Simulation summary

Task: estimate the PBEsol result for GaIn6ScN8 (space group P3m1) (remark: doubtful: the gap is so narrow that the bands may be inverted).
Answer: electron effective mass m* 0.06 mₑ

Task: estimate the r2SCAN result for Zn3MgSe3Te (space group Pmm2).
Answer: electron effective mass m* 0.14 mₑ

Q: What does WC give for MgHgS2 (space group R3m)?
A: The electron effective mass m* is 0.11 mₑ.

Q: What does HISS+SOC give for Ca4GeSe5 (space group I4) (remark: doubtful)?
A: The electron effective mass m* is 0.39 mₑ.

Task: estimate the r2SCAN result for Zn2HgCaTe4 (space group I-4).
Answer: electron effective mass m* 0.13 mₑ

Task: estimate the PBEsol result for Al3In3P4As2 (space group P3m1) (remark: doubtful: two programs disagree under PBEsol).
Answer: electron effective mass m* 0.36 mₑ

Q: What does PBEsol give for NbAlO4 (space group I-4m2) (starting from the I-4m2 structure) (remark: doubtful)?
A: The electron effective mass m* is 0.53 mₑ.

Q: What does PBEsol give for MgNaBN2 (space group I-4m2)?
A: The electron effective mass m* is 0.46 mₑ.

Task: estimate the r2SCAN result for Rb3KCl4F4 (space group Amm2).
Answer: electron effective mass m* 1.78 mₑ

Q: What does LDA give for Al2In2PSb3 (space group Pmm2)?
A: The electron effective mass m* is 0.13 mₑ.

Q: What does HSE06 give for Ag2CaTe2 (space group P-3m1)?
A: The electron effective mass m* is 0.14 mₑ.

Task: estimate the r²SCAN+rVV10 result for CdHg2BeS4 (space group Cm).
Answer: electron effective mass m* 0.14 mₑ

Q: What does BEEF-vdW give for IrBiTe (space group Pca21) (remark: doubtful: the gap is so narrow that the bands may be inverted)?
A: The electron effective mass m* is 0.17 mₑ.

Task: estimate the LDA (VWN) result for PdCaH6 (space group R-3m).
Answer: electron effective mass m* 0.34 mₑ

Q: What does GAM give for Ga4In2NP4As (space group P1)?
A: The electron effective mass m* is 0.07 mₑ.

Q: What does PBEsol give for InCuMgS3 (space group Cm)?
A: The electron effective mass m* is 0.12 mₑ.